DFT results

amorphous Ga-Zn oxide (Ga:Zn = 1:2), Ga atom (bonded to 4 O; to 5 O without the defect; 2.11 Å from the defect) at an O vacancy (charge +2; the missing O was bonded to 1 Ga and 3 Zn; nearest metals Ga at 2.1 Å, Zn at 2.4 Å, Zn at 2.4 Å, Zn at 2.6 Å and Zn at 3.3 Å) by LAK on r²SCAN geometries (remark: such values missed their lab check; a learned potential made the glass; includes a lasting rearrangement of the glass) → ⁷¹Ga C_Q 22.8 MHz
amorphous In-Ga-Zn oxide (In:Ga:Zn = 3:2:1), Ga atom (bonded to 4 O; 3.12 Å from the defect) at an O vacancy with one H 3.5 Å away (charge -1; as H on metal; the missing O was bonded to 1 Ga and 3 Zn; the metals nearest to the vacant site are Zn at 1.5 Å, Ga at 1.7 Å, Zn at 2.0 Å, In at 3.3 Å and Ga at 3.5 Å) by HSE06 on r²SCAN geometries (remark: such values missed their lab check; a learned potential made the glass; metals trap two of the electrons, and in HSE06 such forms are almost never as stable as charge +1) → ⁷¹Ga C_Q 13.1 MHz
indium gallium oxide (amorphous, 1 In per 2 Ga), Ga atom (bonded to 4 O at 1.81 to 1.91 Å), melt-quench model no. 5, without defects by r²SCAN with semicore states (remark: such values missed their lab check; a learned potential made the glass) → ⁷¹Ga C_Q 25.8 MHz
gallium zinc oxide (amorphous, 5 Ga per 1 Zn), Ga atom (bonded to 4 O; 3.04 Å from the defect) at an O vacancy with one H 2.2 Å away (charge -1; as H on metal; the missing O was bonded to 2 Ga and 1 Zn; the metals nearest to the vacant site are Ga at 1.6 Å, Ga at 1.7 Å, Zn at 2.4 Å, Ga at 3.0 Å and Ga at 3.1 Å) by LAK on r²SCAN geometries (remark: such values missed their lab check; a learned potential made the glass; metals trap two of the electrons) → ⁷¹Ga C_Q 13.7 MHz